Computed values

Task: estimate the PBEsol on HSE06 geometries result for Au on Si's site next to interstitial C in diamond cubic Si [Fd-3m] (charge 0, spin 3/2, about Cs symmetry, nucleus: Si with 4 Si at 2.32 to 2.36 Å, 3.31 Å from the atom with the most spin, mean of 2 alike) (remark: a state with opposed spins is lower; the ground state is unsure; not a gapped ground state in this method).
Answer: net unpaired spin inside the atomic Voronoi polyhedron 0.052 electrons